Computed values

Se diffusion along the Σ5 (210)[001] symmetric tilt grain boundary in fcc Ag
functional: DFT-PBEsol
remark: the same calculation in r2SCAN missed its lab check; may depend on the cell's width
migration energy of the Se–vacancy pair on Ag sites along [001]: 0.53 eV
migration energy of the Se–vacancy pair on Ag sites along [1-20]: 0.72 eV
Se interstitial/interstitialcy migration energy, [001] direction: 0.51 eV
Se interstitial/interstitialcy migration energy, [1-20] direction: 0.53 eV